crystal; symmetry; case; theory; remark; strain perpendicular to the (001) plane [%]
CLLC (Cs2LiLaCl6); P4/mmm; (001) in-plane biaxial strain of -1%; PBE; -; 0.471
SrCaRu2O6; I-42m; -0.5% biaxial strain in the (001) plane; PBE; -; 0.387
GaAl7As8; P-4m2; +1% biaxial strain in the (001) plane; r²SCAN; -; -0.951
Ca3Cu2O4Cl2; I4/mmm; (001) in-plane biaxial strain of +0.5%; PBE; -; -0.853
Ba2SrTi3O9; P4mm; (001) in-plane biaxial strain of -1.6%; PBE; -; 3.254
Ge5SiN8; I-4; (001) in-plane biaxial strain of +1.5%; PBE; -; -1.601
Ge2CO2; I-4m2; (001) in-plane biaxial strain of -1.6%; PBE+D3(BJ); -; 2.344
BaPbHf2O6; P4/mmm; (001) in-plane biaxial strain of -0.8%; PBEsol; -; 0.416
InNaO; P4/mmm; (001) in-plane biaxial strain of -1.5%; PBE; -; 0.277
Mg2CdZnS4; I-42m; (001) in-plane biaxial strain of +2.4%; PBE; -; -3.409
MgSn5O6; P4mm; (001) in-plane biaxial strain of +3%; rev-vdW-DF2; -; -3.513
Ni7Au; P4/mmm; (001) in-plane biaxial strain of -1.5%; PBE; -; 1.978
Cu6TaVSe8; P-4m2; (001) in-plane biaxial strain of +2%; PBEsol; -; -0.817
tin(IV) sulfide (SnS2); I-42d; (001) in-plane biaxial strain of +2.4%; PBE; -; -2.539
ScGaN2; P4/mmm; (001) in-plane biaxial strain of +3%; PBE; -; -2.255
Pd5InAs; P4/mmm; (001) in-plane biaxial strain of -1%; PBE; -; 1.022
alpha-SnO; P4/nmm; +2.4% biaxial strain in the (001) plane; r2SCAN+D3(BJ); -; -1.692
WRuO4; P-421m; +1% biaxial strain in the (001) plane; PBEsol; -; -1.029
K2TaNbO6; P4mm; (001) in-plane biaxial strain of -2%; PBE; -; 4.365
Ta3Nb4Ru7; P4mm; +1.5% biaxial strain in the (001) plane; PBE; -; -1.928
Pb2RuNbO6; P4/mmm; (001) in-plane biaxial strain of +2%; PBE; -; -1.159
NaKNiF4; I4mm; (001) in-plane biaxial strain of +2.4%; PBEsol; -; -1.417
potassium niobium oxide (KNbO3); P4mm; (001) in-plane biaxial strain of -0.8%; PBE; doubtful; 1.973
Mg2ZnO3; I4/mmm; +0.8% biaxial strain in the (001) plane; PBEsol; -; -0.614
GeSi2O6; C222; (001) in-plane biaxial strain of +3%; PBEsol; -; -3.870
TiTaRu2; P4/mmm; (001) in-plane biaxial strain of +1%; r²SCAN; -; -1.401
Sr2TiNbO6; I4/m; (001) in-plane biaxial strain of +3%; PBE; -; -1.685
Co2Ni3Si10; I4/mmm; -0.75% biaxial strain in the (001) plane; PBEsol; -; 0.850
LiCr2InF8; I422; (001) in-plane biaxial strain of +1.2%; PBE; -; -0.594
GeScInSe4; I-4m2; (001) in-plane biaxial strain of +3%; PBEsol; -; -1.304
KLaTi2O6; I-42m; +1.5% biaxial strain in the (001) plane; PBEsol; -; -1.061
HfZrGe2O8; I-4; (001) in-plane biaxial strain of -4.5%; PBE; -; 4.596